Simulation summary

I/OH-functionalized Si(111) (I:OH = 2:1, ε = −1%) was studied in LDA, where its grafting energy equals -0.679 eV per site.
Within PBEsol, the silicon (111) surface strained by −2% with iodine on two-thirds of its sites and fluorine on the rest is found to have a grafting energy of -0.647 eV per site.